Simulation summary

| Compound | Symmetry | System | Theory | Ionization potential (IP) [eV] |
|---|---|---|---|---|
| alpha-LiAlO2 | R-3m | (11-20) surface, 8.5 Å film | r²SCAN | 6.17 |